First-principles data

Sc₅Ge₃ [No. 193] by phonons alone in r2SCAN, at 300 K -> electron λ_mfp (300 K, r2SCAN, any SOC correction applied) 4.5 nm, phonon-limited electrical resistivity at room temperature 86.22 μΩ·cm